Crystal	Symmetry	Case	Theory	Remark	Site-exchange energy for two neighboring atoms [eV]
Sr6YFe(BO3)6	R-3, #148	strontium–yttrium anti-site defect pair, charge: 0	r²SCAN+U	-	0.86
BaCu3O4	Cmmm, #65	barium–copper anti-site defect pair, charge: 0	r2SCAN meta-GGA	ends as another defect, in which an exchanged atom lies far from the site that it was given	2.34
Sr2P2Se6	P21/c, #14	phosphorus–selenium anti-site defect pair, charge: 0	r²SCAN+rVV10	-	3.62
Zr5Te6	P-3m1, #164	tellurium–zirconium anti-site defect pair, charge: 0	r²SCAN+rVV10	ends as another defect, in which an exchanged atom lies far from the site that it was given	3.29
Fe3Pd8	C2/m	Fe and Pd on each other's sites, charge: 0	r2SCAN meta-GGA	-	0.19
1:2 ordered perovskite Ba3CoNb2O9	-	cobalt–niobium anti-site defect pair, charge: 0	r²SCAN+U	-	1.10
ZrSiS	P4/nmm	Si and Zr on each other's sites, charge: 0	r2SCAN meta-GGA	-	5.16
NiCo4VS8	R3m, #160	cobalt–vanadium anti-site defect pair, charge: 0	r2SCAN meta-GGA	-	0.10
AgZn2AlSe4	I-42m, #121	silver–zinc anti-site defect pair, charge: 0	r2SCAN meta-GGA	-	0.32
alpha-ZnP2O6	-	oxygen–phosphorus anti-site defect pair, charge: 0	r2SCAN meta-GGA	ends as another defect, in which an exchanged atom lies far from the site that it was given	10.82
Zr5N6	C2/m, #12	nitrogen–zirconium anti-site defect pair, charge: 0	r2SCAN meta-GGA	ends as another defect, in which an exchanged atom lies far from the site that it was given	5.62
HfCuGe	I4/mmm	Cu and Ge on each other's sites, charge: 0	r2SCAN meta-GGA	-	1.77
TiO(SO4)	C2/c	O and S on each other's sites, charge: 0	r2SCAN meta-GGA	ends as another defect, in which an exchanged atom lies far from the site that it was given	8.62
infinite-layer SrCuO2	-	copper–strontium anti-site defect pair, charge: 0	r2SCAN meta-GGA	ends as another defect, in which an exchanged atom lies far from the site that it was given	3.15
Fe3Al2Ge	P63/mmc	Al and Fe on each other's sites, charge: 0	r2SCAN meta-GGA	-	0.96
SrMn2Sb2	P-3m1, #164	manganese–strontium anti-site defect pair, charge: 0	r²SCAN+rVV10	-	2.96
In2TeS2	I41md, #109	indium–tellurium anti-site defect pair, charge: 0	r²SCAN+rVV10	ends as another defect, in which an exchanged atom lies far from the site that it was given	4.00
KSbO3-type Bi3Ru3O11	-	bismuth–ruthenium anti-site defect pair, charge: 0	r2SCAN meta-GGA	-	3.20
Sr2Cu(HSeO3)2(SeO3)2	P-1, #2	copper–strontium anti-site defect pair, charge: 0	r2SCAN meta-GGA	-	3.00
ZnWN2	P63mc, #186	tungsten–zinc anti-site defect pair, charge: 0	r2SCAN meta-GGA	-	6.21
Ba2LaNbO6	C2/m, #12	barium–lanthanum anti-site defect pair, charge: 0	r2SCAN meta-GGA	-	1.41
α-PbO	P4/nmm	O and Pb on each other's sites, charge: 0	r²SCAN+rVV10	ends as another defect, in which an exchanged atom lies far from the site that it was given	6.25
LaPt2Si2	P4/nmm, #129	platinum–silicon anti-site defect pair, charge: 0	r2SCAN meta-GGA	-	1.42
SnTa2O6	C2/c	Sn and Ta on each other's sites, charge: 0	r2SCAN meta-GGA	-	4.73